| Compound | Symmetry | Case | Functional | Remark | Result |
|---|---|---|---|---|---|
| Al1 C2 Nb1 | R3̄m, #166 | (112̄0)-oriented surface, film 4.7 angstroms in thickness | PET-OMat-S (machine-learned potential) | - | surface energy per unit area 2.63 J m⁻² |
| ordered W₀.₅Mo₀.₅S₀.₅TeSe₀.₅ | Pm, #6 | - | HSE06+D3 | - | average nearest-neighbor distance around Te (CN = 3) 2.699 Å |
| Al2 Fe3 | Fdd2, #43 | (010)-oriented surface, film 9.2 angstroms in thickness | HSE06 | - | average DOS within approximately ±0.2 eV of the Fermi level 0.326 states/eV per atom; spin polarization near the Fermi level -12.34 %; maximum spin magnetic moment on a single atom 2.940 μB |
| ordered Mg₀.₅Zn₀.₅Se | P6̄m2, #187 | - | MACE-MPA-0+D3(BJ) (machine-learned potential) | - | mean atomic volume 23.1 Å3/atom |
| SrTa4O11 | P6322 | - | sX-LDA | - | calculated widest DOS gap near the Fermi level E_F 4.705 eV; calculated highest occupied to lowest unoccupied eigenvalue gap 4.705 eV |
| Al6 Pt1 Rh5 | Cmmm, #65 | V_{Rh}× (site 3 of 3), supercell size: 36 atoms, reference: pure elements | LDA | doubtful: it includes the strain energy of another functional's geometry | E_form 2.04 eV |
| Ag8 Cu4 La1 | C2/m, #12 | Au_{Ag} (14-fold site), on 1 of 16 sublattice sites | HSE06 | - | average DOS within approximately ±0.4 eV of the Fermi level 0.295 states/eV per atom |
| Au1 Ba2 P1 | R3m, #160 | (112̄0)-oriented surface, film 9.1 angstroms in thickness | PBEsol | - | calculated VBM–CBM gap 0.64 eV |
| O5 S1 Sr2 | C2, #5 | - | SevenNet-0 (machine-learned potential) | doubtful: the cell and its end members may not have kept one structure | energy relative to the composition-weighted average of SrS₃ and SrO₃ in their Aea2 forms -299.9 meV atom⁻¹ |
| Ca2 Mg1 Sr2 | I4/mmm, #139 | (100)-oriented surface, film 8.3 angstroms in thickness | HSE06 | - | average DOS within approximately ±0.2 eV of the Fermi level 1.117 states/eV per atom |
| Al2 Rh1 | Fm3̄m, #225 | - | r2SCAN | - | incompressibility 136 GPa |
| In2 Ir2 La1 | I4/mmm, #139 | (100)-oriented surface, film 4.3 angstroms in thickness | r2SCAN | - | average nearest-neighbor distance ⟨d_NN⟩ 2.664 Å; z_max − z_min of the slab's atomic positions 2.476 Å; smallest interatomic separation 2.451 Å |
| Cr4 V1 W3 | P4/mmm, #123 | - | r2SCAN | - | lattice constant a 2.989 Å; lattice constant c 11.92 Å |
| CaSn3GeO9 | C2 | - | HSE06 | - | formation enthalpy -1.77 eV per atom |
| ordered Sr₀.₅Ca₀.₅Si₂ | P3̄m1, #164 | (112̄0)-oriented surface, film 5.9 angstroms in thickness | BEEF-vdW | - | E_vac − E_F 3.87 eV |
| Cs2KRhF6 | Fm-3m | Ba substituting for K, 1 in 4 | r2SCAN+D3(BJ)-ATM | - | substitution energy -1.09 eV |
| H1 Te2 V1 | R3m, #160 | two-dimensional crystal, 1-layer slab | LDA | - | m_e* 0.60 m₀ |
| C3 Hf6 N2 O1 | C2/m, #12 | (100)-oriented surface, film 6.8 angstroms in thickness | HSE06 | - | E_vac − E_F 2.35 eV |
| Au3 Sn2 Sr1 | C2/m, #12 | (110)-oriented surface, film 9.2 angstroms in thickness | HSE06 | - | E_vac − E_F 3.57 eV |
| Co5 Hf1 | F4̄3m, #216 | - | r2SCAN | - | average DOS within approximately ±0.4 eV of the Fermi level 1.020 states/eV per atom; spin polarization near the Fermi level -61.00 %; maximum spin magnetic moment on a single atom 1.871 μB |
| Nb1 Te4 Zr1 | C2/m, #12 | - | r2SCAN+D3(BJ) | - | formation enthalpy -0.75 eV per atom |
| ordered Mg₀.₂Zn₀.₈Se | I4̄, #82 | - | HSE06 | - | calculated VBM–CBM gap 2.58 eV |
| Se1 Zr3 | I4̄, #82 | (100)-oriented surface, film 11.0 angstroms in thickness | r2SCAN | - | surface energy per unit area 1.68 J m⁻² |
| NbMoCo4 | R-3m | neutral Co vacancy (site 1 of 3), 36-atom cell | HSE12s | - | average DOS within approximately ±0.4 eV of the Fermi level 0.390 states/eV per atom; spin polarization near the Fermi level 20.49 %; total spin moment per cell 53.39 μB; maximum spin magnetic moment on a single atom 2.337 μB |